the reaction SiHOC(CH3)(CHC(CH3)(O))* → acac* + SiH* on Rh(211), acac: acetylacetonate
functional: r2SCAN+rVV10//rev-vdW-DF2
remark: the same calculation in rev-vdW-DF2 missed its lab check; a bond is so stretched that an adsorbate may be little more than its pieces; the slab's lower magnetic state isn't used
activation barrier relative to the adsorbed reactant: 0.49 eV